Computed values

Crystal, Symmetry, Case, Theory, Result, experiment
SrSnN2, I-42d, -, HSE06 hybrid DFT, theoretical E_g^dir 2.19 eV, -
disulfur dinitride, P21/c, -, r2SCAN+D4, ΔH_f 0.70 eV per atom, "formation enthalpy = 460 kJ/mol for S4N4 (monoclinic, 298 K)"
CsKSn2O3, R-3m, -, GGA-PBE, volumetric mass density 4.35 g/cm³; cohesive energy 3.87 eV per atom, -
CsAgRu2O6, P-31m, -, r2SCAN+rVV10, ΔH_f -1.04 eV per atom, -
NaScSe2, Fd-3m, -, r2SCAN meta-GGA, relative mass loss Δm/m_0 for the first Se removal step 17.5 %, -
Li3AlP2, P-4m2, -, LAK, volume 16.0 Å³/atom, -
hexagonal Cs2AgCrCl6, -, -, GGA-PBE, net magnetic moment μ 0.30 Bohr magnetons per atom, -
Be2B6ON6, R-3m, no spin, r2SCAN meta-GGA, ΔH_f -1.18 eV per atom, -
Pb2WO5, C2/m, -, GGA-PBE, net magnetic moment μ 0.00 Bohr magnetons per atom, -
AgTaCl7, P-1, -, r2SCAN+rVV10, volumetric mass density 3.77 g/cm³; ΔE vs. competing phases 15 meV/atom; cohesive energy 3.58 eV per atom, -
Cs2PtO2, Immm, -, r2SCAN+rVV10, shear modulus 30 GPa; E-modulus 77 GPa, -
Nb3N5, Pnma, -, r2SCAN meta-GGA, ΔH_f -0.93 eV per atom, -